DFT results

Task: estimate the DD-PBE0 on HSE06 geometries result for Cl on O's site next to Ta on Zr's site in monoclinic ZrO2 (P21/c) (charge 0, spin 1, on the O site with 3 Zr at a mean 2.09 Å, about C1 symmetry, nucleus: Zr with 7 O at 2.05 to 2.28 Å, 3.19 Å from the atom with the most spin) (remark: not checked against measurements; the sign means little, as η is near 1).
Answer: ⁹¹Zr quadrupole coupling constant C<sub>Q</sub> -10.2 MHz

Q: What does r²SCAN on HSE06 geometries give for Al on Hf's site next to Ga on Hf's site in HfZrO4 (Pc) (polar orthorhombic phase, Hf and Zr in alternate (001) planes, charge -1, spin 1/2, about C1 symmetry, nucleus: Zr with 7 O at 2.02 to 2.31 Å, 2.22 Å from the atom with the most spin) (remark: this charge is never the stable one; the sign means little, as η is near 1)?
A: The ⁹¹Zr quadrupole coupling constant C<sub>Q</sub> is -31.9 MHz.

Task: estimate the DD-PBE0 on HSE06 geometries result for Ca<sub>Hf</sub>-Zr<sub>Hf</sub> in monoclinic hafnium oxide (charge -1, spin 1/2, about C1 symmetry, nucleus: Zr with 7 O at 1.95 to 2.30 Å, part of the defect, 3.83 Å from the atom with the most spin) (remark: this charge is never the stable one; the sign means little, as η is near 1).
Answer: ⁹¹Zr quadrupole coupling constant C<sub>Q</sub> -32.2 MHz